At the r2SCAN+rVV10 level, CeSe2Br2 (C2/m) (at 300 K) shows a median speed (heat carriers along the worst direction) of 0.87 km/s and a median lifetime (heat carriers along the worst direction) of 19 ps.

According to r2SCAN+rVV10, Zr2TeS3 (C2/m) (at 600 K) has a median speed (heat carriers along the worst direction) of 1.3 km/s and a median lifetime (heat carriers along the worst direction) of 21 ps.

According to DFT-r2SCAN, Ba2YInO5 (Cmc2_1) (calculated at 300 K) has a median speed (heat carriers along the best direction) of 1.7 km/s and a median lifetime (heat carriers along the best direction) of 4.6 ps.

At the r2SCAN+U level, AgMgCrF6 (P-31c) (calculated at 300 K) shows a median speed (heat carriers along the best direction) of 1.5 km/s and a median lifetime (heat carriers along the best direction) of 4.1 ps.

At the DFT-r2SCAN level, Ga2SeS2 (Imm2) (at 300 K) shows a median speed (heat carriers along the worst direction) of 1.7 km/s and a median lifetime (heat carriers along the worst direction) of 46 ps.

According to DFT-r2SCAN, NaLiNb2O4 (P-3m1) (calculated at 600 K) has a median speed (heat carriers along the worst direction) of 3.3 km/s and a median lifetime (heat carriers along the worst direction) of 6.2 ps.

At the DFT-r2SCAN level, KBS2O8 (P4/ncc) (calculated at 600 K) shows a median speed (heat carriers along the worst direction) of 1.8 km/s and a median lifetime (heat carriers along the worst direction) of 2.5 ps.

According to r2SCAN+rVV10, HgCd4S5 (R3m) (calculated at 300 K) has a median speed (heat carriers along the best direction) of 1.1 km/s and a median lifetime (heat carriers along the best direction) of 8.3 ps.

According to r2SCAN+rVV10, 2H-lanthanum dibromide (calculated at 600 K) has a median speed (heat carriers along the best direction) of 1.4 km/s and a median lifetime (heat carriers along the best direction) of 6.9 ps.

At the DFT-r2SCAN level, BaSr2In6O12 (P-6) (calculated at 300 K) shows a median speed (heat carriers along the worst direction) of 2.1 km/s and a median lifetime (heat carriers along the worst direction) of 29 ps.

At the r2SCAN+rVV10 level, FeNbTe3 (P21/m) (at 600 K) shows a median speed (heat carriers along the best direction) of 1.4 km/s and a median lifetime (heat carriers along the best direction) of 7.8 ps.

According to r2SCAN+rVV10, Y2Cl3 (yttrium sesquichloride) (C2/m) (calculated at 300 K) has a median speed (heat carriers along the worst direction) of 1.5 km/s and a median lifetime (heat carriers along the worst direction) of 15 ps.

According to DFT-r2SCAN, La2CuP2O (C2/m) (calculated at 300 K) has a median speed (heat carriers along the best direction) of 1.9 km/s and a median lifetime (heat carriers along the best direction) of 10 ps.

According to DFT-r2SCAN, CuS2O7 (P-1) (calculated at 300 K) has a median speed (heat carriers along the worst direction) of 1.5 km/s and a median lifetime (heat carriers along the worst direction) of 3.8 ps.

According to r2SCAN+U, ramsdellite MnO2 (Pnma) (at 300 K) has a median speed (heat carriers along the worst direction) of 2.8 km/s and a median lifetime (heat carriers along the worst direction) of 34 ps.

According to r2SCAN+rVV10, 1T-platinum disulfide (P-3m1) (calculated at 300 K) has a median speed (heat carriers along the worst direction) of 1.0 km/s and a median lifetime (heat carriers along the worst direction) of 98 ps.